| formula | symmetry | system | functional | remark | result |
|---|---|---|---|---|---|
| InNb2Ti2 | - | (010)-oriented slab, ca. 11 Å thick, in the ordered crystal's own setting, outermost In sites occupied by Ga | PBEsol | - | density of states within about 0.2 eV of the Fermi level 1.239 states/eV per atom; spin polarisation near the Fermi level 2.43 %; largest spin moment on one atom 0.098 μB |
| W2ReS5Se | Cm | - | LDA (VWN) | - | density of states within about 0.2 eV of the Fermi level 0.414 states/eV per atom |
| InY2Zn | - | (110)-oriented slab, thickness: approx. 8 Å | HSE06 | doubtful | density of states within about 0.2 eV of the Fermi level 0.573 states/eV per atom |
| CHf2Sb | R-3m, No. 166 | (11-20) facet, 5.1 Å thick | rev-vdW-DF2 | - | density of states within about 0.2 eV of the Fermi level 0.732 states/eV per atom |
| Ru3Co2Ni | P3m1 | (11-20) surface, 7.9 Å film | LDA | - | density of states within about 0.2 eV of the Fermi level 1.369 states/eV per atom; spin polarisation near the Fermi level -33.94 %; largest spin moment on one atom 1.848 μB |
| Ca4PdIn | C2/c | (001) surface, 5.6 Å film | r²SCAN | - | density of states within about 0.2 eV of the Fermi level 0.659 states/eV per atom |
| Nb2S4Se2W | Cm, No. 8 | atomically thin sheet, layer number N = 1 | BEEF-vdW | - | density of states within about 0.2 eV of the Fermi level 0.701 states/eV per atom |
| TaIrNiZn | I-4m2 | - | r²SCAN | - | density of states within about 0.2 eV of the Fermi level 0.301 states/eV per atom; mean Fermi velocity 2.349 10⁵ m/s |